We ran r2SCAN+rVV10 on the band of the wag of NH2 bonded to Hf and Si (the 3rd highest in wavenumber of 3 such; one mode per cell) at the reacting site before the step N-H* + N-HfCl3* → (N)2HfCl2* + HCl (earlier: HfCl4 binds at N-H and loses Cl as HCl) on β-Si$_3$N$_4$(0001) with 6.0 NH$_2$/nm² and 6.0 NH/nm² (computational cell 1.5 nm² in area) (remark: less sure, as it couples to atoms that were held) and found that its contribution of the assigned motion to the band is 78 %.
When the band of the rock of CH3 bonded to N (mixed with the antisymmetric deformation of CH3 bonded to N; the 2nd highest in wavenumber of 4 such; one mode per cell) at the reacting site after the step O-SiMe3* + SiH(NMe2)3 → O-SiH(NMe2)2* + SiMe3(NMe2) (earlier: SiMe3(NMe2) binds at O-H and loses NMe2 as HNMe2) on OH-terminated α-cristobalite SiO$_2$(101) with 4.9 single Si-OH groups per nm² (computational cell 1.6 nm² in area) is calculated with r2SCAN+rVV10 (remark: the product may have lower forms), the contribution of the assigned motion to the band is 62 %.
When the band of the rock of NH2 bonded to Al (mixed with the Al-N stretch of NH2 bonded to Al; 2 modes per cell) at the reacting site after the step N-H* + MoO2Cl2 → N-MoO2Cl* + HCl on (10$\bar{1}$0) face of AlN whose topmost Al atoms each carry one NH$_2$ and whose topmost N atoms each carry one H (computational cell 0.9 nm² in area) is calculated with r2SCAN+rVV10 (remark: the product may have lower forms), the contribution of the assigned motion to the band is 63 %.
We ran r2SCAN+rVV10 on the band of the symmetric stretch of H bonded to Mo and Si (mixed with the antisymmetric stretch of H bonded to Mo and Si; one mode per cell) at the reacting site after the step SiH3* → SiH2* + H* (earlier: SiH4 dissociates at its bond to H) on pristine Mo(110) (computational cell 1.1 nm² in area) (remark: the product may have lower forms) and found that its contribution of the assigned motion to the band is 67 %.